With r²SCAN+rVV10, we obtain for Ag lattice-matched in-plane to an Ir(100) substrate (3 ML film) a work function of 4.40 eV, a shortest distance from the first layer to substrate Ir of 2.89 Å, a Bader charge per atom of the first layer of 0.08 e, a magnitude of the top layer's Hirshfeld spin moment per atom of 0.00 μB and a top layer's d-band centre relative to the Fermi level of -4.51 eV.
With rev-vdW-DF2, we obtain for the band of the antisymmetric N-H stretch of weakly hydrogen-bonded NH2 bonded to Si (one mode per cell) at the reacting site after the step N-H* + SiMe3Cl → N-SiMe3* + HCl on NH2/NH-terminated β-Si3N4(0001) (6.0 NH2 nm⁻², 6.0 NH nm⁻²) (1.5 nm² supercell) (remark: the product may have lower forms) a mean length of the stretching bonds of 1.019 Å.